DD-PBE0 on HSE06 geometries run on 4H-SiC (P63mc), interstitial Ir, 4H polytype, charge +2, spin 1/2, about Cs symmetry, nucleus: Si with 4 C at 1.86 to 1.88 Å, 4.03 Å from the atom with the most spin (remark: this charge is never the stable one; sensitive to the k-mesh; the isotropic part lacks core polarization) finished: isotropic ²⁹Si hyperfine coupling a = -70.6 MHz, axial ²⁹Si hyperfine coupling b (A∥ = a + 2b) = -7.84 MHz
HSE06 run on silicon-I, Zn–Ni defect pair (Zn_Si–Ni_i), charge -1, spin 1/2, about Cs symmetry, nucleus: Si with 4 Si at 2.36 Å, 5.88 Å from the atom with the most spin, mean of 2 alike (remark: the isotropic part lacks core polarization) finished: isotropic ²⁹Si hyperfine coupling a = -17.1 MHz, axial ²⁹Si hyperfine coupling b (A∥ = a + 2b) = -2.14 MHz